1. tetragonal Cs3O(PF6) [#127]: r2SCAN+rVV10 ρ_calc 4.41 g cm⁻³, energy relative to the most stable decomposition products 380 meV per atom, cohesive energy Ec 3.84 eV/atom
2. L21 Fe2TiSi, gap: G0W0, wavelength: 589, thickness: 500: r2SCAN with independent particles and G0W0's gap, where absorption reaches 1 per μm (remark: by direct transitions alone, 0.06 eV above the indirect gap) photon energy at which the absorption coefficient reaches 1 μm⁻¹ 0.93 eV
3. NaMg16Zn15HTe31 [Cm]: HSEsol calculated E_gap 2.48 eV
4. Zr3N4 [C2/m]: HSE06 calculated E_gap 1.74 eV; vs measured: Zr3N4 (cubic Th3P4 type, I-43d): band gap 1.6 eV (direct; spectroscopy combined with theory, soft X-ray spectroscopy)
5. monoclinic Be2B2O5 [#15]: r²SCAN magnetic moment 0.00 μB per atom
6. orthorhombic SrPtO3 (strontium platinum oxide) [#62]: r2SCAN+rVV10 B0 92 GPa
7. rhombohedral ordered ZnSe0.5S0.5 [#160]: r²SCAN average volume per atom 21.1 Å3/atom
8. orthorhombic V5W4S (vanadium tungsten sulfide) [#63]: PBEsol ρ_calc 12.15 g cm⁻³, energy relative to the most stable decomposition products 30 meV per atom, DOS(EF) 0.61 per eV per atom
9. triclinic Rb11Hg(COS)(OCN)11 [#1]: r2SCANh calculated E_gap 3.78 eV
10. trigonal Nb15VAl7SiC8 [#156]: r²SCAN ρ_calc 6.39 g cm⁻³, energy relative to the most stable decomposition products 34 meV per atom, cohesive energy Ec 6.58 eV/atom, DOS(EF) 0.38 per eV per atom
11. orthorhombic Zn2OH(OH) [#31], neutral Zn vacancy, under zinc-rich conditions: r²SCAN defect formation enthalpy ΔHf 0.11 eV
12. Li2Bi2TeSe3 [R-3m]: r2SCAN+rVV10 average volume per atom 25.4 Å3/atom
13. V4N5 [I4/m]: a learned potential, on a structure that the potential relaxed and DFT didn't V_MLIP (MLIP-relaxed geometry, not DFT-relaxed) 8.98 Å3/atom, MLIP formation energy (MLIP-relaxed structure, no DFT relaxation) -0.912 eV/atom, energy relative to competing phases from a machine-learning potential, on a geometry optimized with the potential but not with DFT 156 meV per atom
14. cubic MgBeAlF7 (magnesium beryllium aluminum fluoride) [#198]: HSE06 calculated minimum direct band gap 9.52 eV, ρ_calc 2.34 g cm⁻³, energy relative to the most stable decomposition products 31 meV per atom
15. rhombohedral Zn7Be24GeTe32 [#160]: r2SCANh formation energy from the elements -0.47 eV/atom
16. BiHf3N2 [P63/mmc]: r²SCAN average volume per atom 15.5 Å3/atom